Compound, Space group, System, Method, Remark, Result, observed
CoO, C2/m, -, r2SCAN+U, -, max. atomic moment 2.58 Bohr magnetons; μ0M 0.00 T; magnetic energy difference ΔE = E_other − EFM (lowest-energy other order) -56 meV per magnetic atom, "CoO (NaCl type, Fm-3m): ordered moment = 3.8 μB (for Co, extrapolated to 0 K)"
SrSc2O2, P4/mmm, -, r²SCAN, -, ΔHf -2.40 eV per atom, -
Tl2Sb2S, R-3m, -, r2SCAN+rVV10, -, net magnetization 0.00 μB per atom, -
NiIn2GeO6, P21/c, -, r2SCAN+U, -, max. atomic moment 1.70 Bohr magnetons; μ0M 0.00 T; magnetic energy difference ΔE = E_other − EFM (lowest-energy other order) -2 meV per magnetic atom, -
BiCu(CO3)2, #60, -, r2SCAN+rVV10, -, mass density 5.67 g/cc; E_compound − E_competing phases 50 meV/atom; cohesive energy of the solid 5.19 eV per atom, -
K8MnGa4Al3O16(OH)4, #1, -, r²SCAN, -, average volume per atom 14.1 A^3/atom, -
Zr6MnRu3Al2O2, #166, -, GGA-PBEsol, -, shear modulus 88 GPa; elastic modulus (E) 228 GPa, -
V5Mn4C3, #139, -, r²SCAN, -, shear modulus 116 GPa; elastic modulus (E) 281 GPa, -
Y3HfPt4PbBi3, P-4m2, -, r²SCAN, -, ΔHf -1.06 eV per atom, -
Cu2B2O5, #2, -, r2SCAN+U, -, net magnetization 0.00 μB per atom, -
MnAl3N4, P3m1, -, r²SCAN, the magnetic order is undecided, net magnetization 0.00 μB per atom, -
CaLaMgNbO6, #4, -, r2SCAN+U, -, average volume per atom 12.3 A^3/atom, -
Zr2Nb4Mn7(10-17) surface, #166, -, r²SCAN, -, surface energy per unit area 2.26 J m⁻², -
Ni9Sn, #164, -, r²SCAN, the magnetic order is undecided, max. atomic moment 0.85 Bohr magnetons; μ0M 0.00 T; magnitude of the spin polarisation P at the Fermi energy 0.00 %; magnetic energy difference ΔE = E_other − EFM (lowest-energy other order) -2 meV per magnetic atom, -
La2CuScS5, #62, spin-unpolarized, r2SCAN+rVV10, -, mass density 4.83 g/cc; cohesive energy of the solid 5.64 eV per atom, -
BaLaCu2O4, #51, -, PBE0, -, average volume per atom 15.6 A^3/atom, -
Sm5Ni3C, P21/m, -, r²SCAN, -, mass density 7.76 g/cc; D(EF) 0.75 per eV per atom, -
TaWS4, #51, spin-unpolarized, r2SCAN+rVV10, -, average volume per atom 18.8 A^3/atom, -
K2TiO2Se, #63, -, HSE, -, theoretical band-gap energy 3.29 eV, -
Cs9(CN)2Cl7, #157, -, r²SCAN, -, mass density 3.78 g/cc; E_compound − E_competing phases 36 meV/atom; cohesive energy of the solid 3.68 eV per atom, -
NaOsSiO5, C2/c, -, r²SCAN, -, K0 117 GPa, -
BiPtAlSe4, #12, -, r2SCAN+rVV10, -, net magnetization 0.00 μB per atom, -
VCu2Bi, #14, -, r2SCAN+rVV10, -, net magnetization 0.00 μB per atom, -
ThHf2Fe9(10-11) surface, #194, -, r²SCAN, -, surface energy per unit area 2.33 J m⁻², -
Fe3Ru3Ag, #156, -, r²SCAN, the magnetic order is undecided, max. atomic moment 3.06 Bohr magnetons; μ0M 1.04 T; magnitude of the spin polarisation P at the Fermi energy 40 %; magnetic energy difference ΔE = E_other − EFM (lowest-energy other order) 2 meV per magnetic atom, -
Ba3In2F12, P4/mbm, -, r²SCAN, -, ΔHf -3.60 eV per atom, -
ordered NiCoSe0.5S3.5, #6, -, r²SCAN, -, net magnetization 0.50 μB per atom, -
W2Au3P5, #31, -, r2SCAN+rVV10, -, mass density 11.60 g/cc; E_compound − E_competing phases 50 meV/atom; cohesive energy of the solid 4.82 eV per atom; D(EF) 0.20 per eV per atom, -
MgRu3Sb3, #81, -, r2SCAN+rVV10, -, average volume per atom 19.1 A^3/atom, -
GdZrO4, #2, -, r²SCAN, -, ΔHf -3.36 eV per atom, -
NbSbS3, #62, -, optB86b-vdW, -, mass density 4.95 g/cc; E_compound − E_competing phases 53 meV/atom; D(EF) 0.36 per eV per atom, -
ScSi3N5, #11, -, r²SCAN, -, mass density 3.13 g/cc; E_compound − E_competing phases 104 meV/atom; cohesive energy of the solid 6.04 eV per atom, -